compound, symmetry, method, result
MgAl2Se4 (magnesium aluminum selenide), I-4, r²SCAN+rVV10, B/G ratio 1.88; longitudinal wave velocity 4.31 km s⁻¹; shear sound velocity 2.40 km s⁻¹; mean sound velocity vm 2.67 km s⁻¹; Debye temperature (ΘD) 272 K; κ_min 0.59 W/m-K
intermetallic Ca3Au4In2Ga2, P-3m1, r²SCAN, Ca-3d N(EF) per eV per Ca atom 0.38; Au-5d N(EF) per eV per Au atom 0.088; In-5s N(EF) per eV per In atom 0.063; In-5p N(EF) per eV per In atom 0.51; Ga-4s N(EF) per eV per Ga atom 0.037; Ga-4p N(EF) per eV per Ga atom 0.91
intermetallic Nb6MnGa, Pm-3, r²SCAN, formation energy per atom -0.15 eV per atom
Na2ZrTe2Se, C2/m, r²SCAN+rVV10, energy above hull (E_hull) 11 meV per atom; cohesive energy of the solid 3.91 eV per atom; density ρ 4.76 g/cm3; formation energy per atom including spin-orbit coupling -1.251 eV per atom
Sc6Sn2Ge (scandium tin germanide), P-62m, r²SCAN, magnetic moment per atom 0.66 μB per atom
CsK2Au3Bi2, R-3m, r²SCAN+rVV10, effective mass of electrons in the (001) plane 0.16 mₑ; electron effective mass along [001] 0.66 mₑ
BaCo2(AsO4)2, R-3, r²SCAN+U, mh* (ab plane) 9.9 mₑ
C15H15NO4, P-1, r²SCAN+rVV10, energy above hull (E_hull) 225 meV per atom; cohesive energy of the solid 4.99 eV per atom; density ρ 1.44 g/cm3
intermetallic Sr3Pt4Ga2, C2/m, r²SCAN, width of the photon-energy range with hyperbolic dispersion 0.00 eV; average interband contribution to Im(ε) in the 800–2500 nm range 31
YPdZnSi2 (yttrium palladium zinc silicide), I-4m2, r²SCAN, width of the photon-energy range with hyperbolic dispersion 0.00 eV; average interband contribution to Im(ε) in the 800–2500 nm range 22
La6TcO12 (lanthanum technetium oxide), R-3, HSE, calculated band-gap energy 1.61 eV
Cs3Mn2Br2Cl5, I4/mmm, r²SCAN+U+rVV10 shifted to the HSE06 gap, lowest photon energy with direct absorption coefficient α_dir ≥ 1 μm⁻¹ 5.43 eV; calculated energy difference ΔE (absorption onset minus band gap) 0.26 eV; lowest photon energy with direct absorption coefficient α_dir ≥ 10 μm⁻¹ 5.74 eV; coefficient of direct absorption for 589 nm light 0.00 per μm; η_max of an ideal 0.5 μm thick solar cell (direct transitions only) 0.0 %
C10H7Br2NO3S, P-1, r²SCAN+rVV10, formation energy per atom -0.20 eV per atom
HfTa(PO4)3, R3c, HSE, calculated band-gap energy 5.54 eV
KInVCl6, P-31c, r²SCAN+U+rVV10, In quadrupolar coupling magnitude 17.4 MHz; maximum indium nuclear quadrupole resonance (NQR) frequency 2.90 MHz; EFG Vzz (V) 0.26 ×10²¹ V/m²; electric field gradient asymmetry η at the vanadium nucleus 0.06; V quadrupolar coupling magnitude 0.321 MHz; maximum vanadium nuclear quadrupole resonance (NQR) frequency 0.069 MHz
BaVMoO6 (barium vanadium molybdenum oxide), C2, r²SCAN+U, energy above hull (E_hull) 91 meV per atom; density ρ 4.81 g/cm3